With r2SCAN+rVV10, we obtain for cubic ZnS(110) grown on Cs2TeCl6(110) a work of separation of 0.319 J m⁻², a minimum atom–atom distance between film and substrate of 2.53 Å and an interface dipole of 1.12 eV.
With r2SCAN+rVV10, we obtain for Sn(100) grown on ScAl3N4(010) [wurtzite (11-20)] (remark: this method failed a lab check: work of separation) a work of separation of 0.961 J m⁻².
With r2SCAN+rVV10, we obtain for FeP2(010) grown on cubic ZrO2(110) a work of separation of 1.25 J m⁻², a minimum atom–atom distance between film and substrate of 1.61 Å and an interface dipole of 2.51 eV.
Calculations on GdNbO4(22-1) grown on CsO(010), fit 3 with r2SCAN+rVV10 yield a work of separation of 1.05 J m⁻², a minimum atom–atom distance between film and substrate of 2.27 Å and an interface dipole of 2.90 eV.
With r2SCAN+rVV10, we obtain for Ga4GeO8(20-1) grown on PbI2(0001) [4H polytype] a work of separation of 0.213 J m⁻², a minimum atom–atom distance between film and substrate of 2.61 Å and an interface dipole of 0.151 eV.
With r2SCAN+rVV10, we obtain for SrHBr(001) grown on K2Pt(110) a work of separation of 0.311 J m⁻², a minimum atom–atom distance between film and substrate of 3.15 Å and an interface dipole of 0.846 eV.
With r2SCAN+rVV10, we obtain for RbLaO2(10-14) grown on LiCl(100) a work of separation of 0.422 J m⁻², a minimum atom–atom distance between film and substrate of 1.79 Å and an interface dipole of -1.05 eV.
With r2SCAN+rVV10, we obtain for ilmenite-type CaSnO3(01-12) grown on GdVO4(110) a work of separation of 0.941 J m⁻², a minimum atom–atom distance between film and substrate of 2.10 Å and an interface dipole of -1.58 eV.